Computed values

Task: estimate the r2SCAN on HSE06 geometries result for a palladium atom occupying an indium lattice site in cubic indium(III) oxide (charge 0, spin 1/2, on the In site with 6 O at a mean 2.18 Å, about Ci symmetry, nucleus: In with 6 O at 2.12 to 2.23 Å, 3.81 Å from the atom with the most spin, mean of 2 alike) (remark: the isotropic part lacks core polarization).
Answer: isotropic hyperfine coupling constant a_iso for ¹¹⁵In 11.6 MHz and ¹¹⁵In anisotropic HF coupling A_aniso (A∥ = A_iso + 2A_aniso) 0.36 MHz

Q: What does r2SCAN-D4//ωB97X-D3(BJ) give for the initial complex formed between Al(CH3O)2F and CH3OH in the gas phase before protolytic cleavage to Al(CH3O)3 and HF (spin-zero state) (remark: not checked against measurements)?
A: The enthalpy minus the summed enthalpies of the isolated reactants, all at 298 K is -114.1 kJ mol⁻¹.